We ran GGA-PBEsol on La3LuNi4Sn2 (Amm2, no. 38) and found that its density of states within about 0.2 eV of the Fermi level is 0.697 states/eV per atom.
When Li3SbSe4 (I4/mmm) is calculated with WC, the volume is 20.6 Å³/atom.
When Sr2Mg2ZnAu3In4 (Cm) is calculated with MS-B86bl (remark: doubtful: it includes the strain energy of another functional's geometry), the formation energy is -0.51 eV/atom.
When CuLi8 (I4/mmm) is calculated with r²SCAN (remark: doubtful), the mean distance to the nearest neighbour is 2.763 Å, the lattice constant a is 8.752 Å, the lattice constant c is 4.148 Å and the mean distance from the Cu site to its 12 nearest neighbours is 2.817 Å.
When MgCdTe2 (Pmc21, no. 26) is calculated with HSE, the volume is 34.5 Å³/atom.
When Ga2SSe2 (C2/m) is calculated with CAM-B3LYP, the calculated smallest direct gap is 3.796 eV.
When La10Ag8ZnAu (I4/mmm, no. 139) is calculated with SevenNet-0 (machine-learned potential), the volume is 27.9 Å³/atom.
When Sr3NiO (Pm-3m, no. 221) is calculated with vdW-DF2, the bulk modulus is 40 GPa.
We ran HSE on HfCrN (P4/nmm) and found that its formation energy is -0.81 eV/atom.
In the lab, PbBr2 (Pnma) shows a band gap of 4.23 eV (from exciton spectrum). When cotunnite-type PbBr2 (Pnma) is calculated with r²SCAN, the calculated smallest direct gap is 3.673 eV.
We ran LDA on FeOF (P41212, no. 92) (remark: not the ground state) and found that its net magnetic moment is 1.51 μB/atom.
When Sc3Au2Zn2Sn2 (Cm, no. 8) is calculated with r2SCAN+SOC, the volume is 19.6 Å³/atom.
We ran HSE on Li4Co7O16 (P21, no. 4) and found that its volume is 9.5 Å³/atom.
We ran r²SCAN on MoGa2SbO8 (Cmmm, no. 65) (remark: not the ground state) and found that its volume is 10.7 Å³/atom.
We ran PET-OMAD-S (machine-learned potential) on Be3Zn3Se4Te2 (P3m1) and found that its formation energy is -0.53 eV/atom.
When C10H14O4Pt (P-1, no. 2) (+1% biaxial strain in (001), no Poisson relaxation) is calculated with GLLB-SC, the calculated band gap is 3.92 eV.
When Ni3Cu7 (Cm, no. 8) is calculated with GGA-PBEsol, the formation energy is 0.02 eV/atom.
When C38H22 (P21/c, no. 14) is calculated with MS1 (remark: doubtful: the k-points may have missed a band edge, or a crossing of bands), the mean electron effective mass is 3.40 m_e.
When K2HfPoO6 (Fm-3m) is calculated with r²SCAN, the shear modulus (Hill average) is 105.2 GPa, the Young's modulus (Hill average) is 256.9 GPa, the elastic constant C11 is 351.8 GPa, the elastic constant C12 is 54.48 GPa and the elastic constant C44 is 83.20 GPa.
We ran r²SCAN on PdIn2 (I4/mcm, no. 140) and found that its density is 9.074 g/cm³, its mean distance to the nearest neighbour is 2.832 Å, its lattice constant a is 6.567 Å, its lattice constant c is 5.704 Å and its mean distance from the Pd site to its 10 nearest neighbours is 2.836 Å.
When Ba2Pb4HfO8 (I4/mmm, no. 139) (at p = 3 GPa) is calculated with SevenNet-l3i5 (machine-learned potential), the volume is 18.9 Å³/atom.
We ran r²SCAN on Rb4NiCo2O6 (P-1) and found that its largest spin moment on one atom is 1.690 μB.
When TiCoCu (I4mm, no. 107) ((001) in-plane biaxial strain of +0.8%) is calculated with r²SCAN, the volume is 12.9 Å³/atom.
When Nb2Co8NiGa (P3m1) is calculated with GGA-PBEsol, the volume is 11.6 Å³/atom.